Simulation summary

Within HSE06 hybrid DFT, K3Sc2US6 (C2/m) is found to have a calculated VBM–CBM gap of 1.02 eV. ZrAuGa (F-43m) was studied in HSE06 hybrid DFT, where its calculated VBM–CBM gap equals 0.91 eV. K3HgF7 (Cm) was studied in HSE06 hybrid DFT, where its calculated VBM–CBM gap equals 1.36 eV. Within HSE06 hybrid DFT, BiTiTeO6 (P-31c) is found to have a calculated VBM–CBM gap of 0.67 eV.